DFT results

Calculations on an ordered monolayer of the silanetriol C2H8O3Si (O-H* + R-Si(OH)3 → O-Si(OH)2R* + H2O, R = ethyl) on hydroxylated (0001) surface of α-quartz SiO2 (geminal silanols, 9.7 OH/nm²) (surface density 3.25 molecules per nm², 2 in each cell) with rev-vdW-DF2 (remark: this kind of calculation missed its lab check; such changes were mostly too negative; the silanes aren't cross-linked) yield a vacuum level shift ΔE_vac on coating, excluding band bending of -0.92 eV.

Calculations on a freestanding (101)-oriented tetragonal ZrO2 (P42/nmc) thin film with a thickness of 8 cation layers (indexed with a = 3.6 Å, b = 3.6 Å, c = 5.2 Å, slab cell relaxed in plane, per-area values normalized to the as-cut area, no adsorbates) with r2SCAN+rVV10 (remark: not checked against measurements) yield a separation of cation layers 1 and 2 (layer 1 outermost, mean of the two faces) of 2.968 Å, a separation of cation layers 2 and 3 (layer 1 outermost, mean of the two faces) of 3.028 Å, a separation of cation layers 3 and 4 (layer 1 outermost, mean of the two faces) of 3.037 Å and a separation of cation layers 4 and 5 (layer 1 outermost, mean of the two faces) of 3.038 Å.

Calculations on the aqueous conversion of [SrCl(OH)(H2O)5] (distorted pentagonal bipyramidal, singlet) to [SrCl(OH)(H2O)4] (octahedral, singlet) (water gained or lost referenced to the liquid) with LC-ωPBE-D3(BJ)/SMD//B3LYP-D4 with no outer waters (remark: not checked against measurements) yield a standard Gibbs energy change at 25 °C of -4.8 kJ/mol.

With LAK on r2SCAN geometries, we obtain for an In atom (neighbours O at 2.07, 2.08, 2.15, 2.18 and 2.36 Å; nearest metal Zn at 3.04 Å; 2.5 Å from the defect) at an O vacancy (charge +1; the missing O was bonded to 2 In and 1 Zn; nearest metals In at 2.0 Å, In at 2.5 Å, Zn at 2.7 Å, Ga at 3.3 Å and In at 3.6 Å) in InGaZnO4 (amorphous, low density, 4.75 g/cm³) (remark: not checked against measurements; a learned potential made the glass; the isotropic part lacks core polarization; this form is never the stable one in HSE06) a Fermi contact term for ¹¹⁵In of -9.7 MHz, a ¹¹⁵In hyperfine coupling tensor principal component (smallest in magnitude) of -3.1 MHz, a ¹¹⁵In hyperfine coupling tensor principal component (intermediate in magnitude) of -12.5 MHz and a strongest principal hyperfine coupling to the indium-115 nucleus of -13.6 MHz.

With r2SCAN ΔSCF on r2SCAN+rVV10 geometries, we obtain for an Al atom (bonded to 2 C, and to 3 Ru of the surface) of intact adsorbed AlHMe2 on clean Ru(0001) surface (at a coverage of 0.99/nm²) (remark: its lab check passed, but had no case like this; its calibration, in a metal, may not carry over; at best metastable, as a reacted form is lower) an Al 2p3/2 binding energy (referenced to the Fermi level, calibrated to one measured line) of 72.40 eV.

With r2SCAN+rVV10, we obtain for the reaction Cu(acac)* + H* (on O) → Cu vacancy holding 1 H + Cu(acac)(g) at a top Cu atom (originally bonded to 1 O) on pristine Cu2O(111) surface (in-plane supercell area: 1.24 nm2) (remark: not checked against measurements; its electronic state is in doubt) a desorption energy of the volatile etch product of 3.18 eV.

With r2SCAN on r2SCAN+rVV10 geometries, we obtain for the reaction Si-O + HF → Si-F + H-O of one molecule with one Si-O bond in non-crystalline SiO2 with 1 mol of OH per 6 mol of Si (simulation cell Si36O75H6) (one site chosen for a low-lying TS, d(Si–O) = 1.64 Å, ∠Si–O–Si = 120°, 4 O on the attacked Si, 2 Si on the leaving O) (remark: barely checked against measurements; the glass is a bond-switching model; probably about 0.2 eV too low, to judge by coupled cluster on molecules; counted from a lower form of the glass) a transition state energy ETS (referenced to the free gas and pristine glass) of 0.64 eV.

Calculations on the reaction Rh(EtCp)(chd)* → Rh(chd)* + (EtCp)* on Rh(211) (chd: 1,3-cyclohexadiene) with harmonic transition-state theory on rev-vdW-DF2 (remark: this method missed its lab check on barriers; DFT didn't follow the whole path; the saddle is mainly another motion than the bond's breaking) yield a log10(kf/s⁻¹) at 200 °C of 11.6, a log10(kf/s⁻¹) at 300 °C of 11.9, a log10(kf/s⁻¹) at 400 °C of 12.1, a log10 kb (s⁻¹ per site, unit coverages) at 300 °C of -2.0 and a log10 of the reactive sticking probability at 300 °C of 0.0.